Computed values

scheelite-type BaWO$_4$, tungsten-site nickel, 1 in 8
functional: HSE06
a-axis lattice constant: 5.643 Å
unit cell dimension c: 12.79 Å
mean distance between the dopant and its 4 nearest neighbours: 1.722 Å
per-atom volume change ΔV/V$_0$: 0.058 %

Ga$_2$AlN$_2$As (space group P3m1)
functional: r2SCAN
a-axis lattice constant: 3.402 Å
unit cell dimension c: 17.15 Å

Yb$_4$Os$_7$Ge$_6$ (space group Im$\bar{3}$m)
functional: r2SCAN
a-axis lattice constant: 8.268 Å
experimental value: a = 8.288 Å (U4Re7Si6 type)

BaCu$_6$SeTe$_6$ (space group P2), tellurium-site bismuth (site 2 of 4), 16.7% Bi
functional: r2SCAN
a-axis lattice constant: 7.000 Å
cell parameter along the b axis: 6.983 Å
unit cell dimension c: 6.992 Å
mean distance between the dopant and its 3 nearest neighbours: 2.722 Å
per-atom volume change ΔV/V$_0$: 0.260 %

Nb$_5$Mn (space group P4/mmm)
functional: r2SCAN
a-axis lattice constant: 3.197 Å
unit cell dimension c: 9.827 Å

ZrNi$_2$Si$_2$ (space group I4/mmm), silicon-site tin, 1 in 10
functional: r2SCAN
a-axis lattice constant: 3.794 Å
unit cell dimension c: 9.737 Å
mean distance between the dopant and its 5 nearest neighbours: 2.465 Å
per-atom volume change ΔV/V$_0$: 3.363 %

Ti$_5$Nb$_2$Au (space group I4/mmm)
functional: r2SCAN
a-axis lattice constant: 6.447 Å
unit cell dimension c: 6.511 Å

Pb$_3$Mg$_2$Se$_2$Te$_3$ (space group Immm)
functional: HSE06
a-axis lattice constant: 4.230 Å
cell parameter along the b axis: 6.335 Å
unit cell dimension c: 21.83 Å
theoretical density: 6.875 g/cm3
mean nearest-neighbour (NN) spacing: 2.925 Å
average distance from Pb to its 6 nearest neighbors: 3.177 Å

HfMoSi$_4$ (space group P4/mmm)
functional: r2SCAN
a-axis lattice constant: 3.221 Å
unit cell dimension c: 8.436 Å
theoretical density: 7.339 g/cm3
mean nearest-neighbour (NN) spacing: 2.628 Å
min. internuclear distance: 2.584 Å

SrAu$_6$Ga$_2$ (space group C2/m)
functional: r2SCAN
a-axis lattice constant: 9.977 Å
cell parameter along the b axis: 6.983 Å
unit cell dimension c: 5.376 Å

LaY$_2$ScO$_6$ (space group Cm)
functional: HSE06
a-axis lattice constant: 13.12 Å
cell parameter along the b axis: 3.765 Å
unit cell dimension c: 6.188 Å
theoretical density: 5.471 g/cm3
mean nearest-neighbour (NN) spacing: 2.167 Å
cell angle beta (conventional cell): 114.7 deg

Pt$_2$Ga$_2$Al (space group P$\bar{3}$m1)
functional: r2SCAN
a-axis lattice constant: 4.234 Å
unit cell dimension c: 5.203 Å
theoretical density: 11.44 g/cm3
mean nearest-neighbour (NN) spacing: 2.526 Å
min. internuclear distance: 2.512 Å

IrRhPd (space group P$\bar{3}$m1)
functional: r2SCAN
a-axis lattice constant: 2.719 Å
unit cell dimension c: 13.36 Å

InGa3Se4 (space group Imm2)
functional: r2SCAN+D3(BJ)
a-axis lattice constant: 3.811 Å
cell parameter along the b axis: 32.58 Å
unit cell dimension c: 6.617 Å

Y$_2$InAlN$_4$ (space group Pm), aluminum-site silicon, 1 in 4
functional: r2SCAN
a-axis lattice constant: 5.444 Å
cell parameter along the b axis: 3.589 Å
unit cell dimension c: 6.326 Å
mean distance between the dopant and its 4 nearest neighbours: 1.822 Å
per-atom volume change ΔV/V$_0$: 0.131 %

TiPd (space group P4/mmm), palladium-site copper, 1 in 16
functional: r2SCAN
a-axis lattice constant: 2.811 Å
unit cell dimension c: 3.854 Å
mean distance between the dopant and its 12 nearest neighbours: 2.759 Å
per-atom volume change ΔV/V$_0$: -0.501 %